Computed values

Mg4STe3 (Pmn21); TPSS; mh* (harmonic average over directions): 0.834 m₀
CsScS2 (R-3m); r²SCAN; mh* (harmonic average over directions): 0.540 m₀
TiGeP2O (Cc); r²SCAN; mh* (harmonic average over directions): 0.536 m₀
HfSn3S3Se5 (P3m1); MGGAC; mh* (harmonic average over directions): 0.641 m₀
Al2S2BrI (Pmm2); r2SCAN+D3(BJ) (remark: doubtful); mh* (harmonic average over directions): 0.485 m₀
ScNaF4 (P4/mmm); rev-vdW-DF2 (remark: doubtful); mh* (harmonic average over directions): 2.278 m₀
CsRbSn2O3 (R-3m); r2SCAN-L; mh* (harmonic average over directions): 0.279 m₀
CsMg4PAs2 (P4/mmm); vdW-DF3-opt1; mh* (harmonic average over directions): 0.538 m₀; G_VRH: 22.76 GPa; Young's modulus (Voigt–Reuss–Hill average): 55.06 GPa; stiffness matrix element C11: 84.69 GPa; stiffness matrix element C12: 16.17 GPa
KAgAl2S4 (I-42m); LDA (remark: doubtful); mh* (harmonic average over directions): 1.935 m₀
KGaSi (P-6m2); r²SCAN (remark: doubtful); mh* (harmonic average over directions): 0.172 m₀
LiCa2SbO (P4/mmm); GGA-PBEsol (remark: doubtful: the gap is so narrow that the bands may be inverted); mh* (harmonic average over directions): 0.073 m₀
MgSnF6 (Fm-3m); r²SCAN (remark: doubtful); mh* (harmonic average over directions): 2.836 m₀
NaTlFe2S4 (C2); r²SCAN (remark: doubtful: it relaxed to a cell whose proportions differ from the given one's by over 8%); mh* (harmonic average over directions): 0.722 m₀; largest atomic spin magnetic moment: 3.321 μB
Cs2Na2Mg4As3P (I4mm); r²SCAN; mh* (harmonic average over directions): 0.673 m₀; maximum zone-centre vibrational frequency of the computational cell: 360.0 1/cm; CsNaMg2P2–CsNaMg2As2 mixing energy (P4mm endmembers as reference): 5.746 meV/atom
Al5AsSb4 (Cm); r²SCAN; mh* (harmonic average over directions): 0.224 m₀
CuHg2BS4 (I-4); HLE16; mh* (harmonic average over directions): 0.467 m₀
Ca3Mg2Cu2P4 (P-3m1); PBEsol+SOC (remark: doubtful: the gap is so narrow that the bands may be inverted); mh* (harmonic average over directions): 0.219 m₀
Ba2ZrPdO6 (Fm-3m); optB88-vdW (remark: doubtful); mh* (harmonic average over directions): 2.602 m₀
InGaSSe (Pm); r2SCAN+rVV10; mh* (harmonic average over directions): 0.379 m₀
Cs2ZnSi (Cmcm); GGA-PBEsol; mh* (harmonic average over directions): 0.462 m₀; G_VRH: 4.34 GPa; Young's modulus (Voigt–Reuss–Hill average): 11.86 GPa; Hill-averaged Poisson ratio: 0.367; polycrystalline longitudinal sound velocity: 2.234 km s⁻¹; shear sound speed (polycrystalline): 1.023 km s⁻¹
Sr3Se2Te (P-3m1); TM; mh* (harmonic average over directions): 0.480 m₀
KAu2PSe4 (I222); LDA; mh* (harmonic average over directions): 0.685 m₀
Sr2CaPbTe4 (P2/m); BEEF-vdW (remark: doubtful); mh* (harmonic average over directions): 0.749 m₀
CaSc2SnO6 (R3); GGA-PBEsol; mh* (harmonic average over directions): 2.617 m₀; G_VRH: 70.67 GPa; Young's modulus (Voigt–Reuss–Hill average): 184.5 GPa; stiffness matrix element C11: 278.1 GPa; stiffness matrix element C12: 135.6 GPa